Calculated properties

pristine Rh(111), surface Rh atom (bonded to H and 9 Rh, and to Si of the adsorbate; 0.1 Å above the adsorbate-free surface's top heavy atom; one of 4 alike) beside reacted Si2H6 (split into H2Si2 (on Rh) and 4 × H (on Rh)), θ = 1.01 nm⁻² / r2SCAN ΔSCF on r2SCAN+rVV10 geometries (remark: its lab check passed, but had no case like this; other products may be lower) / core-level Rh 3d5/2 binding energy (from the Fermi level, calibrated to one measured line) 307.01 eV / core-level Rh 3d5/2 binding-energy shift (relative to the substrate's own line) -0.21 eV / initial-state part of the Rh 3d5/2 shift (relative to the substrate's own line) -0.46 eV / final-state (screening) part of the Rh 3d5/2 shift (relative to the substrate's own line) 0.25 eV